DFT results

When LaThPt4Si4 (Cmmm) is calculated with SevenNet-l3i5 (machine-learned potential), the bulk elastic modulus is 144 GPa. We ran MACE-MPA-0 (machine-learned potential) on cubic Ca₆TaO₈ (Fm3̄m) and found that its bulk elastic modulus is 84 GPa.